Calculated properties

(11-20) HfTi3C2N2 surface (R3m, #160), 4.6 Å film
functional: HSE12
electron work function: 3.44 eV